Formula & Symmetry & Method & Remark & Result \\
\hline
Ca2 O6 Ti1 V1 & P4/mmm, No. 123 & PET-OMat-S (machine-learned potential) & without LO-TO splitting & maximum zone-center phonon frequency (no LO-TO splitting) 789 1/cm \\
Nb1 O4 Sb1 & Pnna, No. 52 & GGA-PBEsol & - & E$_{form}$ -2.24 eV/atom \\